Computed values

[r2SCAN+D4] AuOBr (space group C2/c): volume = 21 Å³ per atom
[optB86b-vdW] Zr2PCl2 (space group R-3m): volume = 21 Å³ per atom
[r²SCAN] Li2PdBi (space group F-43m): volume = 17 Å³ per atom
[r²SCAN] Zr3N (space group P6322): volume = 18 Å³ per atom